DFT results

Ag2Au3 in I4/mmm by PBEsol + spin-orbit coupling => plasma frequency ω_p 7.8 eV, root-mean-square Fermi velocity 1.18 ×10⁶ m/s, spin-summed density of states at the Fermi energy 0.28 per eV per atom, EPC constant λ 0.16, λ_tr 0.16, λ_tr-weighted median phonon energy 10 meV
Nb1 Pd1 Si1 in No. 62 by r2SCAN => temperature coefficient of resistivity at room temperature 0.37 % per K, volume resistivity at 77 K 12 uOhm cm, 8 nm wire resistivity at room temperature along the best of three axes 89 uOhm cm, current-weighted MFP at room temperature 2.7 nm, Drude relaxation time at room temperature 7.9 fs, electronic heat conductivity λ_e at room temperature by the Wiedemann–Franz–Lorenz law 9.5 W/mK